Simulation summary

Calculations on [TiBr(OH)3(H2O)2] (solvent: water) (octahedral, singlet) with B3LYP-D4/C-PCM with 12 explicit outer waters yield a d_avg(Ti–Br) of 3.256 Å, a Ti–O(H) bond length (avg.) of 1.806 Å, a Ti–water bond distance (avg.) of 2.199 Å, a H-bond count with outer waters (solute as donor) of 6 and a no. of H-bonds accepted from outer H₂O of 5.